First-principles data

At the r²SCAN+rVV10 level, single W atom on freestanding monolayer 1H-MoTe2 with an O_Te substitutional defect in the upper face (adsorbed from above, 63-atom sheet supercell) shows a highest filled level relative to the vacuum (on the atom's side) of -4.80 eV and a lowest empty level relative to the vacuum (on the atom's side) of -4.15 eV.

According to r²SCAN+rVV10, one Ar atom in borophosphosilicate glass with three B and two P to 14 Si (modelled as Si28B6P4O75) (at one cell's lowest site, centred 3.1 Å from the nearest atom of the undisturbed glass, closest contact Ar to O 3.19 Å, at rest) (remark: the glass is a bond-switching model) has a Bader charge of Ar of 0.00 e, a largest displacement of an atom of the glass of 0.09 Å and a strain energy of the glass of 0.00 eV.

According to DD-PBE0 + transition-state theory with r²SCAN prefactors, O-site vacancy in amorphous quaternary In–Ga–Zn–O, In:Ga:Zn = 1:2:1 (independent structural model 7 with 171 atoms) (remark: a learned potential made the glass; not checked against measurements) has a log10 of the defect's diffusivity in cm²/s (at 100 °C, Fermi level at the conduction band minimum, with trapping at charge 0) of -33.9, a log10 of the defect's diffusivity in cm²/s (at 200 °C, Fermi level at the conduction band minimum, with trapping at charge 0) of -26.8, a log10 of the defect's diffusivity in cm²/s (at 300 °C, Fermi level at the conduction band minimum, with trapping at charge 0) of -22.2 and a log10 of the defect's diffusivity in cm²/s (at 400 °C, Fermi level at the conduction band minimum, with trapping at charge 0) of -19.0.

According to r²SCAN+rVV10, a Ru atom (bonded to 8 C) of intact adsorbed RuCpEt(CO)2 on p(2×1)-O/Mo(110) (0.5 ML, threefold hollow) (surface concentration Γ = 0.89 nm⁻²) has a shortest bond length Ru-C of 1.89 Å, a longest bond length Ru-C of 2.34 Å and a height above the adsorbate-free surface's top heavy atom of 1.8 Å.

At the r2SCAN level, an In atom (with a share of the trapped electrons; neighbours O at 2.09, 2.20 and 2.33 Å; nearest metal In at 3.11 Å; 2.05 Å from the defect) at an O vacancy holding one H (charge -1; as H on metal; the missing O was bonded to 3 In; nearest metals In at 2.0 Å, In at 2.0 Å, In at 2.2 Å, In at 3.3 Å and In at 3.8 Å) in amorphous ternary oxide containing indium and zinc in a mole ratio of 2 to 1 (remark: a learned potential made the glass; the structure isn't a minimum in HSE06; it may ionize in a larger cell; metals trap two of the electrons, and in HSE06 such forms are almost never as stable as charge +1; includes a lasting rearrangement of the glass) shows a gain of s electrons in the atom's sphere (relative to the same atom without the defect) of 0.21.

According to rev-vdW-DF2, the Ta(CH3C(CH2)CH3)I4 adsorbate on the Al-terminated Al3Ta(110) slab has a longest C-C bond length within the adsorbate of 1.56 Å and a longest Ta-I bond length within the adsorbate of 3.23 Å.

According to r2SCAN, Ni at the Σ9 (221)[1-10] symmetric tilt grain boundary in fcc Ag (most stable interstitial site, one solute atom per 0.76 nm²) (remark: this method missed its lab check) has a segregation energy from a substitutional site in bulk Ag (negative if bound) of 0.13 eV.

At the r²SCAN+rVV10 level, Bi-site Cr in rhombohedral Bi2Te3 (R-3m, no. 166) shows a unpaired electrons (charge 0) of 3, a unpaired electrons (charge -1) of 4, a local moment on the Cr atom (charge 0, in its PAW sphere) of 3.03 μB and a local moment on the Cr atom (charge -1, in its PAW sphere) of 3.40 μB.

According to r²SCAN+rVV10, HfCp2Cl2 adsorbed on dried amorphous SiO2, with strained, exposed Si and 1.4 free OH per nm² (coverage 0.69 × 10¹⁴ cm⁻², molecular state) (remark: one small patch, and a learned potential made the glass; the surface is metastable, as it has a lower form) has a net Bader charge on the adsorbate of 0.03 e and a vacuum level shift on adsorption of -1.49 eV.

According to r2SCAN, Va_Mo migration in molybdenum nitride (Mo2N) (I41/amd, no. 141) (matrix self-diffusion) has a relaxation volume (in the lowest state) of -2.0 Å³ and a relaxation volume (at the transition state) of 1.1 Å³.

According to r²SCAN-D4//ωB97X-D3(BJ), the gas-phase dissociative ionization e⁻ + InMe2(iPr) → InMe(iPr) + CH3⁺ + 2 e⁻ (remark: not checked against measurements) has a thermochemical threshold energy at 0 K of 12.50 eV.

At the transition-state theory with Eckart tunneling on ωB97M-V//ωB97X-D3(BJ) level, the vapor-phase oxidative addition (OA) step RhCl3 + H2 → RhH2Cl3 (remark: this method missed its lab check on rates; a ground state's spin is unsure; one step's saddle wasn't found in DFT; a far lower saddle may exist; may be far slower at low pressure; another path may be far faster) shows a log10 of the reaction probability per collision (100 °C, high-pressure limit) of -5.0, a log10 of the reaction probability per collision (200 °C, high-pressure limit) of -4.6, a log10 of the reaction probability per collision (300 °C, high-pressure limit) of -4.3 and a log10 of the reaction probability per collision (400 °C, high-pressure limit) of -4.1.